the MnRh5Cu2(100) surface (I4/mmm) (5.6 Å thick film) was studied in r2SCAN meta-GGA, where its surface energy equals 2.28 J/m^2.
Within r2SCAN+rVV10, the magnesium metatitanate(100) surface (P-1) (5.0 Å thick film) is found to have a surface energy of 0.90 J/m^2.
the Sr2Ca2Mg(110) surface (I4/mmm) (11.7 Å thick film) was studied in optB88-vdW (remark: doubtful: it includes the strain energy of another functional's geometry), where its surface energy equals 0.47 J/m^2.
The (001) surface of CuPdBiSe3 (P212121) (20.0 Å film) was studied in TM (remark: doubtful: it includes the strain energy of another functional's geometry), where its surface energy equals 0.29 J/m^2.
Within DFT (PBEsol), the CaMg4La5(110) surface (P4/mmm) (11.1 Å thick film) is found to have a surface energy of 0.84 J/m^2.
the NiCuAl(010) surface (Cmcm) (11.7 Å thick film) was studied in DFT (PBEsol), where its surface energy equals 2.16 J/m^2.
Within rev-vdW-DF2, the (11-20) surface of Ca2MgO3 (P-3m1) (6.5 Å film) (remark: doubtful: it includes the strain energy of another functional's geometry) is found to have a surface energy of 1.62 J/m^2.
the MgNi2Ga(110) surface (P4/mmm) (4.1 Å thick film) was studied in HSE06 hybrid DFT (remark: doubtful: it includes the strain energy of another functional's geometry), where its surface energy equals 1.28 J/m^2.
Within PET-OMAD-S (machine-learned potential), the ordered Ga0.5Al0.5P(001) surface (P2_1/m) (19.3 Å thick film) is found to have a surface energy of 0.51 J/m^2.
Within PET-OMat-S (machine-learned potential), the IrCo(10-11) surface (R-3m) (4.5 Å thick film) is found to have a surface energy of 2.37 J/m^2.
Within PET-OMAD-S (machine-learned potential), the Tl4InI5(010) surface (Immm) (3.4 Å thick film) is found to have a surface energy of 0.13 J/m^2.
the ordered SnSe0.25Te0.75(110) surface (P2/c) (11.1 Å thick film) was studied in r2SCAN meta-GGA (remark: doubtful: it includes the strain energy of another functional's geometry), where its surface energy equals 0.20 J/m^2.
the K2PtCl6-type potassium hexachlorotitanate(111) surface (11.2 Å thick film) was studied in r2SCAN meta-GGA, where its surface energy equals 0.08 J/m^2.
Within r2SCAN meta-GGA, the Sc5SbTe4(100) surface (I4/m) (9.2 Å thick film) is found to have a surface energy of 0.61 J/m^2.
Within HSE06 hybrid DFT, the TaPd2Cu(110) surface (P4/mmm) (8.0 Å thick film) (remark: doubtful: it includes the strain energy of another functional's geometry) is found to have a surface energy of 1.92 J/m^2.
the Mn4AuC2As(11-20) surface (P-6m2) (5.9 Å thick film) was studied in r2SCAN+rVV10 (remark: doubtful: it includes the strain energy of another functional's geometry), where its surface energy equals 1.79 J/m^2.
the Mg3MoN3(001) surface (Cmcm) (4.4 Å thick film) was studied in DFT (PBEsol), where its surface energy equals 0.98 J/m^2.
the VIr2Zn(110) surface (P4/mmm) (9.9 Å thick film) was studied in HSE06 hybrid DFT (remark: doubtful: it includes the strain energy of another functional's geometry), where its surface energy equals 2.57 J/m^2.
The (110) surface of MoAl (Fd-3m) (6.5 Å film) was studied in DFT (PBEsol), where its surface energy equals 2.32 J/m^2.
Within HSE06 hybrid DFT, the (0001) surface of hexagonal LaH3O3 (P63/m) (7.6 Å film) is found to have a surface energy of 0.52 J/m^2.
Within HSE06 hybrid DFT, the Ti3CoS6(11-20) surface (R-3) (11.5 Å thick film) (remark: doubtful: it includes the strain energy of another functional's geometry) is found to have a surface energy of 0.57 J/m^2.
Within HSE06 hybrid DFT, the (11-20) surface of Ni2AgAl3 (P3m1) (4.2 Å film) (remark: doubtful: it includes the strain energy of another functional's geometry) is found to have a surface energy of 1.44 J/m^2.
the AgBiOSe(101) surface (P4/nmm) (11.0 Å thick film) was studied in r2SCAN meta-GGA, where its surface energy equals 0.67 J/m^2.
Within SOGGA, the ordered Ba0.5Ca0.5F(10-10) surface (R-3m) (3.8 Å thick film) (remark: doubtful: it includes the strain energy of another functional's geometry) is found to have a surface energy of 0.47 J/m^2.